formula & symmetry & system & method & remark & result \\
\hline
Y10RhAl3 & P63/mmc & (10-10) surface, ending in half a plane of Y over Y & r²SCAN & - & surface energy 1.1 J m⁻² \\
triclinic AsIn$_{3}$Te$_{4}$Zn(0 1 3) slab & P1 & InTe$_{2}$ termination above ZnIn$_{2}$AsTe, from the bulk band edges & HSE & - & electron affinity χ 4.2 eV \\
monoclinic HfO2 & P21/c & N on O's site next to a vacancy of O & HSE & the host may rearrange around N_O–v_O(+7); N_O–v_O(+7) may not be converged; shallow levels aren't counted & max. stable charge state 7 e \\
orthorhombic NbO$_{7}$Pr$_{3}$(0 0 1) slab & Cmcm & half a layer of PrNb termination above 2 O, from the bulk band edges & HSE & 4f levels left out & electron affinity χ 1.9 eV \\
tetragonal FSY & - & Cl on the S site (ClS), defect formation energy minimized over growth conditions & r2SCAN with HSE06 band edges & - & defect formation enthalpy with the Fermi energy at midgap -1.15 eV \\
TaNi2 & I4/mmm & (101) surface, ending in Ni over Ta & r²SCAN & - & surface energy 3.1 J m⁻² \\
monoclinic InSbSe & Cm & Br on the Se site (BrSe), Wyckoff site 2a, x = 0.89, y = 0, z = 0.22 & r2SCAN+rVV10 with HSE06 band edges & - & (+1/-1) level relative to the valence band maximum 1.29 eV; (+1/-1) level's depth below the conduction band minimum 0.22 eV \\
2H-Se$_{2}$W & - & vacancy–H defect pair (V$_{W}$–H$_{i}$) & HSE & - & total magnetisation (charge state -2) 1 μB \\
monoclinic Ge$_{3}$Na$_{2}$P$_{3}$ & C2/m & Si on the P site (SiP), 4i site, fractional coordinates 0.37, 0, 0.44, growth regime where this defect forms most readily & r2SCAN with HSE06 band edges & further charges may be stable & formation energy in the -1 charge state with the Fermi level at the valence band maximum 1.73 eV \\
pentahydroborite (CaB$_{2}$O(OH)$_{6}$·2H$_{2}$O) & - & (0 1 1) surface, H termination above H & r2SCAN+rVV10 & - & energy of the lowest unoccupied surface state below the CBM 0.22 eV; isotropic surface stress f (tensile positive) 0.3 N/m \\
orthorhombic MgO$_{5}$Te$_{2}$ & Pbcn & interstitial O (O$_{i}$), defect formation energy minimized over growth conditions & r2SCAN with HSE06 band edges & further charges may be stable & defect formation enthalpy with the Fermi energy at midgap 1.28 eV \\
rhombohedral Cu$_{2}$O$_{3}$(0001) slab & R-3c & Cu termination above 3 O, from the bulk band edges & HSE & - & ionization energy 7.4 eV \\